Computed values

According to HSE, WNi5Al4 (P4/mmm) (+1.5% biaxial strain in the (001) plane) has a N(E) within ~0.2 eV of E<sub>F</sub> of 0.433 states/eV per atom, an elastic strain energy of 3.106 meV per atom and a mean in-plane stress σ<sub>∥</sub> (positive = tensile) of 2.768 GPa.
According to OFR2, NbCo4Al5 (P4/mmm) (remark: doubtful: it includes the strain energy of another functional's geometry) has a formation energy of -0.6 eV atom⁻¹.